When Cu$_{2}$AgPd$_{3}$ in P4/mmm, No. 123 is calculated with rev-vdW-DF2, the D(E) averaged from about 0.4 eV below to about 0.4 eV above E$_{F}$ is 1.039 states/eV per atom.

When a neutral As vacancy (next to 4 Al and 2 Ga) in GaAl6P3As4 in P-1 (28-atom cell) is calculated with PBEsol+D3(BJ), the D(E) averaged from about 0.4 eV below to about 0.4 eV above E$_{F}$ is 0.251 states/eV per atom.

When Bi2O2Te in I4/mmm is calculated with PBEsol+D3(BJ), the D(E) averaged from about 0.4 eV below to about 0.4 eV above E$_{F}$ is 0.076 states/eV per atom.

We ran rVV10 on a Na$_{\mathrm{Nb}}$ center (site 1 of 2) in NbS$_{3}$-I in P-1, No. 2 (1 of 8 replaced) and found that its D(E) averaged from about 0.4 eV below to about 0.4 eV above E$_{F}$ is 0.270 states/eV per atom.

We ran HSE12 on a Co$_{\mathrm{Cu}}$ center in Al$_{4}$CuNi$_{3}$ in Pmmm, No. 47 (1 of 4 replaced) and found that its D(E) averaged from about 0.4 eV below to about 0.4 eV above E$_{F}$ is 0.245 states/eV per atom.

When SnPd$_{5}$Te$_{2}$ in Fmmm, No. 69 is calculated with DFT-LDA, the D(E) averaged from about 0.4 eV below to about 0.4 eV above E$_{F}$ is 0.426 states/eV per atom.

When a neutral As vacancy (site 2 of 2) in In4NAs3 in Amm2 (32-atom cell) is calculated with DFT (PBEsol), the D(E) averaged from about 0.4 eV below to about 0.4 eV above E$_{F}$ is 0.137 states/eV per atom.

When Pd$_{2}$PtZr in P4/mmm, No. 123 is calculated with HSE12s (remark: doubtful: the average over energy may be far from the value at the Fermi level itself, and can even change the other way), the D(E) averaged from about 0.4 eV below to about 0.4 eV above E$_{F}$ is 0.359 states/eV per atom.

We ran BEEF-vdW on NiAu3As8 in R-3 and found that its D(E) averaged from about 0.4 eV below to about 0.4 eV above E$_{F}$ is 0.423 states/eV per atom.

When BiIn$_{9}$Mg$_{2}$ in P4/mmm, No. 123 is calculated with vdW-DF2, the D(E) averaged from about 0.4 eV below to about 0.4 eV above E$_{F}$ is 0.433 states/eV per atom.

We ran HISS on a Ni$_{\mathrm{Zr}}^{0}$ center (6-fold site) in SnNiZr$_{10}$Sb$_{4}$ in C2, No. 5 (32 atoms per supercell) and found that its D(E) averaged from about 0.4 eV below to about 0.4 eV above E$_{F}$ is 0.616 states/eV per atom.

When an Au$_{\mathrm{Ag}}$ center in AgPt$_{4}$La in F-43m, No. 216 (1 of 4 replaced) is calculated with LDA (VWN), the D(E) averaged from about 0.4 eV below to about 0.4 eV above E$_{F}$ is 0.582 states/eV per atom.

When FeMnCs$_{2}$C$_{6}$N$_{6}$ in I4/mmm, No. 139 is calculated with DFT (r2SCAN) (remark: doubtful: the run may have ended in a false, metastable or unconverged electronic or spin state), the D(E) averaged from about 0.4 eV below to about 0.4 eV above E$_{F}$ is 0.256 states/eV per atom and the spin polarization P close to the Fermi level is -99.96 %.

We ran hybrid DFT (HSE06) on an Ag$_{\mathrm{Pt}}$ center in PtSr$_{3}$ in P312, No. 149 (1 of 6 replaced) and found that its D(E) averaged from about 0.4 eV below to about 0.4 eV above E$_{F}$ is 0.572 states/eV per atom.

We ran DFT (r2SCAN) on a V$_{\mathrm{Sn}}^{0}$ center (site 2 of 3) in Sn$_{4}$Pt$_{3}$MnBa$_{2}$ in P-4m2, No. 115 (30 atoms per supercell) and found that its D(E) averaged from about 0.4 eV below to about 0.4 eV above E$_{F}$ is 0.534 states/eV per atom, its spin polarization P close to the Fermi level is 1.45 %, its total spin magnetic moment of the cell is 11.75 μ_B and its highest spin moment of any atom is 4.187 μ_B.

When a neutral Se interstitial in Sc6BSe5 in C2/m (36-atom cell) is calculated with DFT (r2SCAN), the D(E) averaged from about 0.4 eV below to about 0.4 eV above E$_{F}$ is 0.390 states/eV per atom.

We ran MGGAC on a Zn$_{\mathrm{Pt}}^{0}$ center in Zn$_{3}$Pt in Pm-3m, No. 221 (32 atoms per supercell) and found that its D(E) averaged from about 0.4 eV below to about 0.4 eV above E$_{F}$ is 0.277 states/eV per atom.

We ran HSE12 on a B$_{\mathrm{i}}^{0}$ center in Al$_{4}$Ga$_{3}$MgCa$_{2}$ in P-4m2, No. 115 (30 atoms per supercell) and found that its D(E) averaged from about 0.4 eV below to about 0.4 eV above E$_{F}$ is 0.214 states/eV per atom.

We ran r2SCAN+rVV10 on an O$_{\mathrm{N}}$ center in WCa$_{3}$N$_{3}$ in P6$_{3}$/m, No. 176 (1 of 12 replaced) and found that its D(E) averaged from about 0.4 eV below to about 0.4 eV above E$_{F}$ is 0.468 states/eV per atom.

We ran DFT (r2SCAN) on a V$_{\mathrm{Ti}}^{0}$ center in InIr$_{2}$Ti in P4/mmm, No. 123 (32 atoms per supercell) and found that its D(E) averaged from about 0.4 eV below to about 0.4 eV above E$_{F}$ is 0.348 states/eV per atom.

We ran rVV10 on Ti3Nb2W2N7 in P3m1 and found that its D(E) averaged from about 0.4 eV below to about 0.4 eV above E$_{F}$ is 0.379 states/eV per atom.

When a Zn$_{\mathrm{Ru}}$ center in marcasite-type RuN$_{2}$ (1 of 8 replaced) is calculated with MS-PBEl, the D(E) averaged from about 0.4 eV below to about 0.4 eV above E$_{F}$ is 0.326 states/eV per atom.

We ran DFT (r2SCAN) on a neutral In vacancy in Hf4InGeN2 in P-6m2 (32-atom cell) and found that its D(E) averaged from about 0.4 eV below to about 0.4 eV above E$_{F}$ is 0.402 states/eV per atom.

We ran vdW-DF3-opt1 on Ti$_{4}$HfC$_{5}$ in R-3m, No. 166 and found that its D(E) averaged from about 0.4 eV below to about 0.4 eV above E$_{F}$ is 0.165 states/eV per atom.